Relaxed structures from a DFT study of these cases:
- an N vacancy with added 2 H near the interface of Al2O3 on GaN(0001)
- an N vacancy near the interface of Al2O3 on GaN(0001)

They can include metastable forms and reference structures, such as a clean host or a free molecule. Learned potentials proposed many of the starting structures, and made any amorphous part.

A periodic cell (Al52Ga75H6N74O79, net moment 1 μB), relaxed in r2SCAN:
286
Lattice="11.4785 0 0 -0.4415 11.47 0 -0.3313 -0.3754 23.6772" pbc="T T T"
N 7.857 5.501 0.046
N 0.796 10.093 0.044
N 8.737 2.464 0.119
N 2.527 4.011 0.073
N 10.951 4.789 0.129
N 6.537 0.177 0.24
N 0.334 1.695 0.19
N 4.749 6.269 0.183
N 6.96 8.559 0.162
N 3.906 9.367 0.197
N 1.683 7.067 0.258
N 10.04 7.84 0.303
N 9.153 10.901 0.288
Ga 5.157 1.489 0.678
Ga 2.157 2.201 0.698
Ga 7.351 3.744 0.684
Ga 2.547 10.632 0.746
Ga 10.472 3.013 0.775
Ga 4.31 4.47 0.754
Ga 1.225 5.245 0.8
Ga 9.571 6.009 0.805
Ga 6.555 6.755 0.785
Ga 3.48 7.577 0.826
Ga 0.34 8.363 0.837
Ga 5.667 9.834 0.837
Ga 10.965 11.345 0.798
Ga 8.296 0.739 0.858
Ga 8.68 9.096 0.889
N 5.179 1.452 2.67
N 2.105 2.208 2.67
N 10.491 2.979 2.724
N 7.388 3.739 2.685
N 4.302 4.497 2.717
N 1.22 5.268 2.744
N 6.523 6.796 2.744
N 2.538 10.631 2.709
N 10.943 11.387 2.739
N 8.278 0.702 2.785
N 9.599 6.022 2.753
N 3.43 7.569 2.762
N 0.344 8.339 2.772
N 8.709 9.103 2.81
N 5.641 9.863 2.772
Ga 3.426 0.945 3.344
Ga 5.633 3.224 3.342
Ga 6.499 0.194 3.377
Ga 0.345 1.708 3.358
Ga 8.716 2.493 3.38
Ga 2.544 3.98 3.357
Ga 10.928 4.757 3.381
Ga 7.83 5.507 3.375
Ga 4.755 6.279 3.366
Ga 1.664 7.05 3.389
Ga 10.04 7.811 3.382
Ga 6.946 8.577 3.418
Ga 3.862 9.364 3.376
Ga 0.789 10.128 3.39
Ga 9.169 10.894 3.402
N 6.504 0.189 5.328
N 3.416 0.943 5.304
N 0.332 1.707 5.316
N 8.723 2.479 5.338
N 5.631 3.235 5.305
N 2.535 3.984 5.315
N 10.917 4.757 5.333
N 7.831 5.527 5.33
N 4.743 6.298 5.323
N 1.644 7.048 5.338
N 10.03 7.814 5.327
N 3.854 9.36 5.329
N 0.772 10.13 5.328
N 9.166 10.889 5.349
N 6.947 8.595 5.362
Ga 4.304 4.509 5.941
Ga 0.31 8.346 5.935
Ga 11.372 -0.071 5.984
Ga 8.273 0.689 5.974
Ga 5.175 1.458 5.957
Ga 2.092 2.203 5.972
Ga 10.492 2.974 5.983
Ga 7.392 3.748 5.97
Ga 1.206 5.25 5.954
Ga 9.595 6.034 5.976
Ga 6.511 6.804 5.974
Ga 3.413 7.573 5.95
Ga 8.725 9.101 5.984
Ga 5.618 9.878 5.976
Ga 2.533 10.635 5.969
N -0.103 -0.08 7.936
N 8.272 0.68 7.929
N 5.164 1.466 7.904
N 2.082 2.197 7.933
N 10.499 2.967 7.945
N 7.397 3.756 7.923
N 4.3 4.527 7.889
N 1.194 5.235 7.917
N 9.594 6.036 7.932
N 6.508 6.826 7.923
N 3.378 7.576 7.914
N 0.291 8.36 7.864
N 8.738 9.102 7.936
N 5.608 9.89 7.926
N 2.523 10.63 7.916
Ga 1.585 7.058 8.43
Ga 5.619 3.247 8.527
Ga 2.558 3.977 8.536
Ga 4.729 6.321 8.53
Ga 6.956 8.629 8.541
Ga 6.491 0.216 8.576
Ga 3.416 0.929 8.576
Ga 0.325 1.678 8.617
Ga 8.721 2.464 8.553
Ga 10.895 4.76 8.595
Ga 7.826 5.547 8.58
Ga 10.051 7.811 8.591
Ga 3.839 9.361 8.56
Ga 0.769 10.104 8.58
Ga 9.174 10.89 8.589
H 1.206 7.194 10.022
N 6.472 0.284 10.529
N 3.412 0.905 10.529
N 8.732 2.471 10.491
N 5.623 3.273 10.462
N 2.621 3.915 10.493
N 7.81 5.562 10.547
N 4.724 6.368 10.457
N 10.097 7.783 10.55
N 6.983 8.684 10.477
N 3.861 9.388 10.496
N 0.792 10.085 10.538
N 9.199 10.899 10.541
N 0.319 1.644 10.61
N 10.888 4.759 10.575
Ga 7.391 3.741 11.065
Ga 4.364 4.582 11.089
Ga 1.261 5.116 11.084
Ga 6.49 6.893 11.107
Ga 8.774 9.119 11.119
Ga 5.634 9.954 11.093
Ga 8.269 0.69 11.198
Ga 5.117 1.545 11.195
Ga 2.112 2.159 11.153
Ga 10.464 2.938 11.158
Ga 2.536 10.604 11.21
Ga 9.553 6.05 11.296
Ga 3.464 7.659 11.261
Ga 0.377 8.325 11.272
Ga -0.529 11.289 11.305
H 2.179 6.477 11.528
H 8.307 0.629 12.731
O 7.316 3.345 12.882
O 1.039 4.81 12.9
O 4.814 4.815 12.927
O 6.627 7.396 12.875
O 9.095 8.955 12.943
O 5.364 10.066 12.909
O 4.674 2.012 12.994
O 1.855 2.258 12.996
O 4.028 7.594 12.998
O 10.401 2.902 13.107
O 0.236 7.742 13.113
O -0.226 10.654 13.085
O 2.568 10.779 13.09
O 9.07 6.121 13.158
Al 8.183 7.658 13.701
Al 0.573 3.338 13.778
Al 5.632 3.342 13.773
Al 8.729 2.894 13.918
Al 4.112 6.109 13.943
Al 0.865 6.262 13.893
Al 5.386 8.466 13.852
Al 4.15 10.928 13.999
Al 10.581 9.17 14.103
Al 1.148 11.064 14.311
Al 3.028 2.3 14.367
O 2.47 6.171 14.705
O 8.69 1.324 14.785
O -0.258 5.306 14.921
Al 9.405 5.737 14.939
O 6.993 8.628 14.887
O 5.593 0.518 15.007
O 4.18 3.577 14.998
O 4.342 9.467 15.025
O 9.641 7.646 15.12
O 0.478 0.729 15.202
O 3.158 0.656 15.17
O 6.709 2.989 15.231
O 8.998 4.034 15.188
O 5.101 6.826 15.178
O 0.705 9.522 15.215
O 9.463 10.264 15.239
O 1.495 3.045 15.293
Al 10.199 0.517 15.394
Al 7.072 1.187 15.616
O 7.58 5.969 15.703
Al 7.986 9.658 15.963
Al 6.528 7.329 16.181
Al 7.485 4.243 16.298
Al 2.525 6.535 16.44
Al 4.555 0.856 16.515
Al 0.726 2.025 16.625
O 7.268 11.098 16.587
Al 4.34 3.964 16.72
Al -0.066 5.213 16.69
Al 4.141 9.203 16.706
O 10.399 1.572 16.799
O 0.812 6.732 16.841
O 2.702 8.232 16.823
Al 0.97 8.873 16.863
O 9.786 5.862 17.014
Al 9.599 7.632 17.051
O 7.972 8.302 17.121
O 6.192 1.468 17.228
O 3.838 2.363 17.286
O 5.926 4.522 17.368
O 3.203 5.214 17.395
O 5.383 8.098 17.404
O 10.743 8.912 17.447
O 0.201 3.677 17.49
O 4.033 10.789 17.502
O 8.531 3.847 17.78
Al 9.544 2.461 18.021
Al 7.157 0.368 18.102
O 1.559 1.4 18.124
O 1.551 9.791 18.445
O 8.529 1.18 18.747
Al 9.075 5.379 18.724
Al 3.306 2.307 18.971
O 9.688 7.236 19.054
Al 5.084 7.685 19.096
Al 10.291 9.327 19.124
Al 1.566 -0.057 19.165
Al 5.896 4.634 19.194
O 5.937 10.808 19.293
O -0.607 11.044 19.288
Al 0.345 3.502 19.365
O 2.173 3.678 19.392
Al 2.931 5.334 19.376
O 4.65 6.012 19.406
O 8.706 10.14 19.392
Al 4.125 10.661 19.399
O 10.59 2.233 19.458
O 10.725 4.978 19.458
O 1.662 6.645 19.457
O 3.761 8.824 19.456
O 3.409 0.59 19.614
Al 9.899 0.526 19.689
O 4.827 3.261 19.676
O 7.536 5.211 19.714
Al 1.95 8.451 19.661
Al -0.201 6.686 19.858
Al 7.139 9.684 19.884
O 6.514 8.096 19.966
O 0.117 8.516 20.105
O 1.593 -0.299 21.129
O 6.739 2.083 21.348
O 0.538 3.63 21.31
O 3.047 5.156 21.31
O 9.349 0.653 21.417
O 3.993 10.626 21.351
O 5.804 4.775 21.541
O 2.047 8.638 21.485
O 3.412 2.285 21.557
Al 5.244 2.939 21.554
O 8.965 3.862 21.584
O 10.786 6.323 21.585
Al 3.165 0.457 21.679
Al 7.6 5.136 21.659
O 8.023 6.921 21.743
O 7.251 9.765 21.655
O 4.835 7.64 21.752
O 10.031 9.272 21.761
Al 0.483 9.589 21.774
Al 8.35 2.142 21.911
Al 2.241 3.648 21.852
Al 10.612 4.519 21.924
Al 6.636 8.075 21.905
Al 4.48 5.897 22.003
Al 3.67 9.002 22.02
Al 8.774 10.493 22.146
Al 9.626 7.536 22.155
H -0.022 1.302 22.846
H 6.24 -0.23 22.896
H 1.352 6.721 22.915
N 3.09 0.515 23.654
N 5.261 2.869 23.655

A periodic cell (Al52Ga75H6N74O79, charge -2, net moment 1 μB), relaxed in r2SCAN:
286
Lattice="11.4785 0 0 -0.4415 11.47 0 -0.3313 -0.3754 23.6772" pbc="T T T"
N 7.854 5.493 0.033
N 0.791 10.085 0.031
N 8.736 2.454 0.107
N 2.525 4.006 0.051
N 10.947 4.782 0.108
N 6.957 8.553 0.147
N 6.533 0.171 0.223
N 0.331 1.686 0.179
N 4.744 6.262 0.167
N 1.679 7.062 0.243
N 3.901 9.363 0.178
N 10.034 7.833 0.297
N 9.146 10.893 0.277
Ga 5.15 1.481 0.666
Ga 2.154 2.198 0.687
Ga 7.348 3.736 0.674
Ga 4.304 4.464 0.742
Ga 2.54 10.624 0.738
Ga 10.472 3.009 0.764
Ga 1.22 5.238 0.784
Ga 9.572 6 0.799
Ga 6.551 6.748 0.772
Ga 3.476 7.572 0.814
Ga 0.336 8.355 0.829
Ga 5.662 9.827 0.822
Ga 10.962 11.335 0.791
Ga 8.293 0.731 0.85
Ga 8.677 9.086 0.886
N 5.179 1.444 2.653
N 2.107 2.204 2.655
N 10.496 2.973 2.709
N 7.389 3.731 2.667
N 4.302 4.49 2.698
N 1.223 5.262 2.723
N 9.605 6.015 2.743
N 6.527 6.788 2.724
N 3.434 7.564 2.743
N 2.535 10.623 2.697
N 10.949 11.375 2.729
N 8.281 0.695 2.772
N 0.349 8.331 2.757
N 8.717 9.093 2.803
N 5.645 9.857 2.753
Ga 3.424 0.938 3.339
Ga 5.632 3.219 3.334
Ga 6.5 0.187 3.369
Ga 0.349 1.699 3.354
Ga 8.72 2.489 3.371
Ga 2.544 3.978 3.356
Ga 10.937 4.751 3.382
Ga 7.835 5.501 3.366
Ga 4.758 6.272 3.357
Ga 1.669 7.043 3.387
Ga 10.055 7.803 3.392
Ga 6.951 8.569 3.409
Ga 3.864 9.358 3.369
Ga 0.791 10.11 3.403
Ga 9.175 10.886 3.397
N 6.511 0.186 5.311
N 3.416 0.937 5.29
N 0.341 1.694 5.303
N 8.731 2.477 5.318
N 5.636 3.231 5.287
N 2.539 3.983 5.302
N 10.933 4.751 5.322
N 7.841 5.518 5.31
N 4.757 6.289 5.297
N 1.662 7.041 5.316
N 10.06 7.807 5.332
N 6.963 8.588 5.342
N 3.862 9.359 5.306
N 0.779 10.101 5.337
N 9.18 10.882 5.334
Ga 5.175 1.455 5.948
Ga 4.306 4.508 5.941
Ga 11.387 -0.085 5.992
Ga 8.288 0.685 5.959
Ga 2.097 2.205 5.975
Ga 10.504 2.968 5.979
Ga 7.396 3.742 5.965
Ga 1.22 5.266 5.986
Ga 9.606 6.025 5.975
Ga 6.521 6.797 5.965
Ga 3.424 7.565 5.957
Ga 0.35 8.307 6.006
Ga 8.745 9.091 5.981
Ga 5.626 9.868 5.963
Ga 2.541 10.625 5.977
N -0.085 -0.094 7.932
N 8.297 0.679 7.899
N 5.161 1.467 7.885
N 2.087 2.198 7.923
N 10.506 2.951 7.926
N 7.397 3.747 7.91
N 4.303 4.53 7.877
N 1.201 5.247 7.912
N 9.598 6.024 7.913
N 6.54 6.821 7.9
N 3.431 7.578 7.874
N 0.349 8.296 7.935
N 8.764 9.096 7.92
N 5.631 9.89 7.898
N 2.531 10.623 7.912
Ga 6.51 0.221 8.523
Ga 8.73 2.462 8.546
Ga 5.61 3.251 8.526
Ga 2.543 3.995 8.548
Ga 4.753 6.331 8.523
Ga 6.979 8.626 8.523
Ga 3.408 0.925 8.58
Ga 0.337 1.669 8.624
Ga 10.911 4.753 8.584
Ga 7.84 5.538 8.579
Ga 10.074 7.79 8.602
Ga 3.854 9.344 8.554
Ga 0.779 10.068 8.607
Ga 9.191 10.882 8.585
Ga 1.684 7.025 8.744
N 6.504 0.307 10.449
N 4.809 6.369 10.439
N 3.38 0.925 10.527
N 8.724 2.471 10.477
N 5.592 3.28 10.457
N 2.557 4 10.488
N 10.853 4.734 10.528
N 7.81 5.545 10.541
N 10.043 7.768 10.549
N 6.992 8.702 10.454
N 3.892 9.406 10.48
N 0.768 10.02 10.539
N 9.206 10.901 10.532
N 0.324 1.637 10.615
Ga 1.239 5.43 11.012
Ga 5.64 9.994 10.997
Ga 5.128 1.519 11.13
Ga 10.47 2.95 11.131
Ga 7.369 3.732 11.06
Ga 4.316 4.618 11.077
Ga 6.529 6.906 11.092
Ga 8.781 9.121 11.119
Ga 8.278 0.695 11.173
Ga 2.099 2.239 11.157
Ga 2.507 10.576 11.194
Ga 9.562 6.013 11.267
Ga 3.48 7.613 11.251
Ga 0.418 8.104 11.254
Ga -0.505 11.257 11.288
H 2.638 6.186 11.838
H 2.009 8.217 11.8
H 8.298 0.638 12.708
O 0.871 4.897 12.81
O 5.424 10.256 12.827
O 7.301 3.32 12.88
O 4.812 4.752 12.938
O 6.675 7.459 12.861
O 4.842 1.766 12.973
O 1.853 2.382 13.021
O 4.202 7.648 13.024
O 9.055 8.996 12.966
O 10.366 2.906 13.098
O -0.253 10.714 13.113
O 2.551 10.844 13.078
O 9.056 6.092 13.154
O 0.074 7.793 13.266
Al 5.6 3.24 13.748
Al 8.218 7.642 13.701
Al 5.458 8.701 13.704
Al 0.499 3.464 13.75
Al 8.713 2.88 13.901
Al 4.094 6.119 13.867
Al 0.798 6.304 13.864
Al 4.169 11.157 13.886
Al 10.588 9.199 14.066
Al 1.144 11.067 14.32
Al 2.834 2.346 14.509
O 2.432 6.169 14.574
O 8.672 1.319 14.799
O -0.277 5.269 14.917
Al 9.396 5.706 14.925
O 6.885 8.573 14.931
O 4.382 9.575 14.926
O 4.137 3.471 14.982
O 5.586 0.543 15.085
O 9.53 7.599 15.138
O 0.466 0.731 15.244
O 3.121 0.703 15.191
O 6.67 2.984 15.243
O 8.954 4.022 15.188
O 0.698 9.551 15.232
O 1.37 3.1 15.32
O 9.424 10.239 15.27
Al 10.183 0.497 15.398
O 4.795 6.495 15.473
Al 7.069 1.205 15.652
O 7.511 5.949 15.735
Al 7.928 9.623 15.983
Al 6.371 7.241 16.155
Al 7.454 4.227 16.303
Al 2.764 6.563 16.282
Al 4.543 0.9 16.529
Al 0.659 2.033 16.648
Al 4.157 9.289 16.602
O 7.238 11.086 16.603
Al 4.34 3.996 16.679
Al 0.017 5.249 16.672
O 0.947 6.748 16.727
O 2.763 8.271 16.739
O 10.353 1.574 16.809
Al 0.992 8.76 16.806
O 9.841 5.862 17.041
Al 9.543 7.615 17.018
O 7.944 8.309 17.167
O 6.197 1.496 17.276
O 3.827 2.397 17.298
O 5.915 4.496 17.392
O 3.164 5.193 17.384
O 5.357 8.157 17.372
O 10.761 8.817 17.435
O 0.184 3.706 17.524
O 4.025 10.819 17.497
O 8.521 3.853 17.786
Al 9.512 2.459 18.041
Al 7.139 0.359 18.117
O 1.535 1.403 18.12
O 1.547 9.757 18.429
Al 9.075 5.378 18.729
O 8.513 1.166 18.768
Al 3.306 2.316 18.98
Al 1.561 -0.08 19.123
O 9.661 7.217 19.101
Al 5.059 7.696 19.054
Al 10.29 9.297 19.084
Al 5.88 4.63 19.201
O -0.613 11.023 19.24
Al 2.903 5.338 19.312
O 5.927 10.778 19.293
Al 0.33 3.492 19.374
O 2.162 3.672 19.41
O 4.629 6.018 19.374
O 1.621 6.638 19.438
O 8.712 10.122 19.39
Al 4.109 10.649 19.382
O 10.579 2.216 19.461
O 10.692 4.956 19.53
O 3.744 8.816 19.471
O 3.394 0.584 19.599
Al 1.929 8.443 19.65
Al 9.898 0.5 19.678
O 4.823 3.251 19.693
O 7.525 5.2 19.717
Al -0.225 6.681 19.876
O 6.49 8.07 19.945
Al 7.141 9.646 19.851
O 0.099 8.515 20.11
O 1.575 -0.311 21.11
O 6.734 2.071 21.346
O 0.529 3.603 21.314
O 3.032 5.164 21.289
O 3.977 10.624 21.34
O 9.347 0.637 21.409
O 3.401 2.274 21.546
O 5.792 4.774 21.53
O 2.032 8.624 21.478
Al 5.239 2.928 21.552
O 8.952 3.849 21.579
O 10.793 6.329 21.608
O 7.246 9.744 21.628
Al 3.145 0.448 21.663
Al 7.59 5.127 21.65
O 8.014 6.913 21.736
O 4.827 7.634 21.748
Al 2.238 3.649 21.825
O 10.021 9.264 21.768
Al 0.469 9.578 21.762
Al 8.348 2.129 21.902
Al 10.603 4.515 21.894
Al 6.624 8.062 21.89
Al 4.464 5.894 21.987
Al 3.659 8.995 21.998
Al 8.76 10.478 22.135
Al 9.615 7.532 22.152
H -0.025 1.293 22.835
H 6.236 -0.233 22.879
H 1.346 6.718 22.9
N 3.082 0.508 23.64
N 5.256 2.861 23.639

A periodic cell (Al52Ga75H6N74O79, charge -1), relaxed in r2SCAN:
286
Lattice="11.4785 0 0 -0.4415 11.47 0 -0.3313 -0.3754 23.6772" pbc="T T T"
N 7.846 5.486 0.035
N 0.786 10.077 0.039
N 8.726 2.445 0.11
N 2.518 3.998 0.056
N 10.939 4.775 0.111
N 6.524 0.159 0.23
N 0.323 1.676 0.182
N 4.736 6.254 0.17
N 1.67 7.052 0.248
N 6.948 8.545 0.152
N 3.891 9.351 0.18
N 10.027 7.825 0.302
N 9.139 10.884 0.286
Ga 5.143 1.473 0.667
Ga 2.146 2.189 0.686
Ga 7.34 3.728 0.674
Ga 4.298 4.456 0.744
Ga 2.534 10.614 0.745
Ga 10.463 2.999 0.762
Ga 1.212 5.229 0.787
Ga 9.562 5.992 0.799
Ga 6.542 6.739 0.775
Ga 3.467 7.562 0.817
Ga 0.328 8.346 0.835
Ga 5.65 9.815 0.828
Ga 10.955 11.325 0.797
Ga 8.282 0.721 0.853
Ga 8.667 9.077 0.89
N 5.168 1.431 2.658
N 2.097 2.188 2.656
N 10.483 2.958 2.709
N 7.378 3.72 2.67
N 4.293 4.481 2.705
N 1.211 5.248 2.729
N 9.591 6.004 2.746
N 6.511 6.776 2.733
N 2.526 10.605 2.708
N 10.939 11.36 2.736
N 8.268 0.68 2.777
N 3.42 7.549 2.75
N 0.337 8.318 2.765
N 8.704 9.079 2.809
N 5.628 9.84 2.764
Ga 3.414 0.922 3.337
Ga 0.338 1.686 3.349
Ga 5.623 3.205 3.332
Ga 2.535 3.962 3.35
Ga 6.487 0.171 3.371
Ga 8.708 2.475 3.367
Ga 10.921 4.737 3.375
Ga 7.821 5.488 3.365
Ga 4.742 6.263 3.366
Ga 1.656 7.029 3.389
Ga 10.042 7.791 3.392
Ga 6.938 8.556 3.414
Ga 3.85 9.337 3.383
Ga 0.78 10.097 3.407
Ga 9.162 10.872 3.397
N 6.494 0.163 5.318
N 3.405 0.914 5.293
N 0.327 1.678 5.301
N 8.715 2.458 5.318
N 5.624 3.214 5.289
N 2.53 3.961 5.3
N 10.91 4.732 5.319
N 7.823 5.505 5.314
N 4.733 6.281 5.319
N 1.64 7.02 5.327
N 10.044 7.794 5.338
N 3.842 9.324 5.332
N 0.766 10.084 5.348
N 9.164 10.864 5.338
N 6.947 8.572 5.353
Ga 5.163 1.439 5.944
Ga 4.296 4.49 5.935
Ga 8.271 0.667 5.955
Ga 2.085 2.182 5.963
Ga 10.487 2.947 5.97
Ga 7.385 3.726 5.96
Ga 1.2 5.233 5.96
Ga 9.589 6.012 5.969
Ga 6.504 6.781 5.967
Ga 3.388 7.537 5.992
Ga 0.331 8.292 6.003
Ga 8.729 9.076 5.982
Ga 5.607 9.847 5.969
Ga 2.529 10.607 5.981
Ga 10.929 11.371 5.985
N -0.101 -0.108 7.931
N 8.277 0.657 7.9
N 5.151 1.449 7.885
N 2.077 2.168 7.915
N 10.488 2.927 7.92
N 7.391 3.733 7.909
N 4.299 4.511 7.876
N 1.179 5.191 7.886
N 9.583 6.016 7.915
N 6.515 6.805 7.908
N 3.353 7.53 7.944
N 0.331 8.282 7.947
N 8.748 9.079 7.93
N 5.599 9.857 7.913
N 2.522 10.601 7.924
Ga 6.493 0.197 8.519
Ga 8.715 2.441 8.541
Ga 5.609 3.232 8.519
Ga 2.547 3.955 8.517
Ga 4.735 6.307 8.531
Ga 6.962 8.607 8.526
Ga 3.403 0.908 8.575
Ga 0.326 1.656 8.616
Ga 10.883 4.725 8.562
Ga 7.825 5.524 8.575
Ga 10.056 7.779 8.604
Ga 3.825 9.31 8.57
Ga 0.765 10.068 8.594
Ga 9.176 10.869 8.583
Ga 1.582 6.946 8.714
N 6.491 0.279 10.446
N 3.388 0.916 10.526
N 8.729 2.461 10.475
N 5.608 3.266 10.452
N 2.595 3.959 10.461
N 10.869 4.745 10.51
N 7.82 5.542 10.543
N 4.798 6.361 10.452
N 6.991 8.685 10.46
N 3.856 9.351 10.508
N 0.761 10.084 10.534
N 9.198 10.893 10.533
N 0.323 1.648 10.612
N 10.085 7.769 10.565
Ga 1.291 5.357 10.901
Ga 5.628 9.969 11.005
Ga 5.137 1.509 11.129
Ga 10.471 2.959 11.127
Ga 7.38 3.724 11.06
Ga 4.339 4.592 11.076
Ga 6.533 6.89 11.1
Ga 8.772 9.118 11.127
Ga 8.266 0.685 11.171
Ga 2.105 2.224 11.161
Ga 2.513 10.592 11.198
Ga -0.09 -0.171 11.295
Ga 9.572 6.009 11.279
Ga 3.528 7.592 11.339
Ga 0.363 8.303 11.282
H 1.953 8.158 11.697
H 2.661 6.197 11.789
H 8.286 0.624 12.706
O 0.889 5.001 12.726
O 5.403 10.248 12.826
O 7.309 3.313 12.876
O 4.831 4.746 12.931
O 6.66 7.445 12.869
O 4.848 1.755 12.967
O 1.86 2.464 13.007
O 9.046 8.979 12.965
O 10.383 2.958 13.081
O 4.192 7.642 13.081
O -0.262 10.697 13.1
O 2.541 10.833 13.075
O 9.069 6.091 13.156
O 0.099 7.809 13.19
Al 5.609 3.225 13.749
Al 0.502 3.575 13.741
Al 8.206 7.626 13.712
Al 5.458 8.712 13.732
Al 8.73 2.888 13.893
Al 4.133 6.09 13.903
Al 0.832 6.345 13.856
Al 4.157 11.176 13.897
Al 10.564 9.187 14.088
Al 1.137 11.053 14.316
Al 2.822 2.363 14.507
O 2.455 6.157 14.569
O 8.687 1.323 14.783
O -0.233 5.236 14.861
Al 9.416 5.707 14.939
O 6.895 8.578 14.928
O 4.382 9.588 14.939
O 4.14 3.483 14.974
O 5.601 0.549 15.082
O 9.575 7.611 15.123
O 0.478 0.721 15.238
O 3.135 0.708 15.163
O 6.679 2.986 15.238
O 8.969 4.023 15.181
O 0.691 9.524 15.209
O 1.363 3.114 15.308
O 9.426 10.242 15.264
Al 10.192 0.5 15.394
O 4.815 6.49 15.497
Al 7.086 1.206 15.651
O 7.527 5.957 15.709
Al 7.938 9.623 15.987
Al 6.4 7.251 16.18
Al 7.462 4.232 16.292
Al 2.779 6.565 16.283
Al 4.56 0.906 16.53
Al 0.666 2.036 16.642
Al 0.046 5.227 16.642
Al 4.16 9.295 16.617
O 7.253 11.088 16.605
Al 4.349 4 16.678
O 0.948 6.746 16.678
O 2.765 8.273 16.736
O 10.361 1.574 16.801
Al 0.995 8.757 16.799
O 9.863 5.838 16.974
Al 9.56 7.595 17.042
O 7.947 8.28 17.143
O 6.211 1.5 17.272
O 3.836 2.399 17.288
O 5.927 4.503 17.385
O 3.163 5.19 17.378
O 5.363 8.166 17.379
O 10.763 8.825 17.422
O 0.197 3.7 17.514
O 4.028 10.829 17.502
O 8.529 3.85 17.77
Al 9.519 2.455 18.035
Al 7.145 0.36 18.12
O 1.551 1.402 18.104
O 1.537 9.754 18.421
Al 9.078 5.357 18.715
O 8.52 1.167 18.768
Al 3.305 2.315 18.97
O 9.657 7.176 19.032
Al 1.574 -0.074 19.119
Al 5.056 7.698 19.061
Al 10.316 9.339 19.063
Al 5.88 4.628 19.2
O -0.606 11.048 19.231
Al 2.901 5.337 19.314
O 5.933 10.778 19.295
Al 0.335 3.494 19.372
O 2.163 3.67 19.404
O 4.627 6.017 19.368
O 1.614 6.637 19.419
O 8.722 10.115 19.38
Al 4.114 10.652 19.392
O 10.585 2.219 19.455
O 10.694 4.947 19.511
O 3.737 8.819 19.466
O 3.392 0.583 19.6
Al 1.921 8.441 19.645
Al 9.902 0.511 19.686
O 4.821 3.249 19.686
O 7.529 5.188 19.711
Al -0.237 6.674 19.858
O 6.491 8.071 19.947
Al 7.149 9.646 19.856
O 0.079 8.508 20.093
O 1.573 -0.318 21.109
O 6.728 2.064 21.345
O 0.527 3.607 21.312
O 3.027 5.163 21.287
O 3.972 10.618 21.343
O 9.348 0.634 21.412
O 3.398 2.271 21.55
Al 5.234 2.923 21.549
O 5.788 4.77 21.525
O 2.02 8.617 21.472
O 8.948 3.842 21.58
Al 7.588 5.123 21.646
O 10.777 6.324 21.591
O 7.252 9.74 21.631
Al 3.14 0.444 21.669
O 8.011 6.91 21.734
O 4.821 7.63 21.745
Al 2.235 3.646 21.828
O 10.024 9.261 21.776
Al 0.463 9.575 21.769
Al 8.34 2.124 21.905
Al 10.598 4.51 21.898
Al 6.62 8.059 21.892
Al 4.46 5.889 21.989
Al 3.648 8.988 21.999
Al 8.762 10.475 22.144
Al 9.611 7.528 22.158
H -0.033 1.28 22.838
H 6.226 -0.248 22.886
H 1.337 6.709 22.905
N 3.075 0.498 23.645
N 5.249 2.854 23.643
